Simulation summary

Cu2GaTe3 (space group Cc) was studied in r2SCAN meta-GGA, where its energy of formation equals -0.3 eV per atom.

Fe6RhGe (space group P4/mmm) was studied in r2SCAN meta-GGA, where its energy of formation equals -0.1 eV per atom.

Within r2SCAN meta-GGA, FeCo7 (space group Fm-3m, No. 225) is found to have an energy of formation of 0.0 eV per atom.

Within r2SCAN+rVV10, Ca2ZrO4 (space group Pbam) is found to have an energy of formation of -3.6 eV per atom.